Simulation summary

Compound & Space group & Theory & Result \\
\hline
NiIrZn2 & P4/mmm & r²SCAN & plasma frequency along the a axis 5.8 eV; c-axis plasma frequency 5.1 eV \\
D022 Al$_3$Ti & - & r²SCAN & plasma frequency 4.4 eV; square root of the mean-square Fermi velocity 0.54 ×10⁶ m/s; N_↑(E$_F$) + N_↓(E$_F$) 0.39 per eV per atom; electron–phonon mass-enhancement parameter λ 0.17; electron-phonon coupling parameter for transport 0.18; phonon energy at 50% of the integrated transport EPC strength λ$_{tr}$ 32 meV \\